Simulation summary

| formula | space group | theory | remark | E$_{form}$ [eV/atom] |
|---|---|---|---|---|
| ordered TiSi$_{0.5}$Ge$_{1.5}$ | C2 | rev-vdW-DF2 | doubtful: it includes the strain energy of another functional's geometry | -0.40 |
| FeNiB$_2$ | Pmn2$_1$ | RPBE | doubtful: it includes the strain energy of another functional's geometry | -0.27 |